Simulation summary

Within PBEsol on HSE06 geometries, a Co_Ti center in rutile TiO2 (charge +1, spin 1, about C1 symmetry, nucleus: Ti with 6 O at 1.82 to 2.17 Å, 2.17 Å from the atom with the most spin) (remark: hardly checked against measurements for such a metal; this charge is never the stable one) is found to have an isotropic HFCC of titanium-47 of 0.84 MHz and a ⁴⁷Ti anisotropic hyperfine coupling b (A∥ = a + 2b) of -0.12 MHz.